Computed values

DFT-PBEsol predicts that Zr2Ti2VN5 [No. 107] has an energy of formation of -1.69 eV/atom.
DFT-PBEsol predicts that NbW3Al2N6 [No. 146] has an energy of formation of -0.64 eV/atom.
DFT-PBEsol gives Ba4GeBr4 [No. 12] an energy of formation of -1.77 eV/atom.
DFT-PBEsol predicts that CdSnAsSb [I212121] has an energy of formation of -0.02 eV/atom.
DFT-HSE06 gives Y4BiTe3 [No. 139] (remark: doubtful: it includes the strain energy of another functional's geometry) an energy of formation of -1.45 eV/atom.
r2SCAN+rVV10 gives a sheet of Sb2STe2 [Pm] (1 layer) (remark: doubtful: it includes the strain energy of another functional's geometry) an energy of formation of -0.12 eV/atom.
GAM gives TiNbRu2 [No. 123] (remark: doubtful: it includes the strain energy of another functional's geometry) an energy of formation of -0.45 eV/atom.
r2SCAN+SOC gives AgCu5 [No. 65] an energy of formation of 0.07 eV/atom.
DFT-r2SCAN predicts that VSnO2 [No. 166] has an energy of formation of -1.88 eV/atom.
DFT-r2SCAN gives Mn2Ga5 [P4/mbm] an energy of formation of -0.16 eV/atom.
LAK predicts that ordered In0.1Ga0.1Al0.8As0.8Sb0.2 [No. 6] has an energy of formation of -0.46 eV/atom.
DFT-r2SCAN predicts that Hg2Zn4SSe5 [No. 8] has an energy of formation of -0.63 eV/atom.
DFT-r2SCAN predicts that ordered Hf3Zr0.5Ti0.5N [No. 225] has an energy of formation of -0.76 eV/atom.
DFT (LDA) gives Cs2PtH4 [P42/mnm] (remark: doubtful: it includes the strain energy of another functional's geometry) an energy of formation of -0.49 eV/atom.
DFT-PBEsol gives Fe3PtPd2 [No. 47] an energy of formation of -0.09 eV/atom.
DFT (LDA) predicts that BaSr2Al2SnO9 [No. 164] (remark: doubtful: it includes the strain energy of another functional's geometry) has an energy of formation of -2.80 eV/atom.